Calculated properties

Formula  Symmetry  Functional  Formation energy from the elements [eV atom⁻¹]
Hf3NZn3  Fd-3m  PET-OMAD-S (machine-learned potential)  -0.80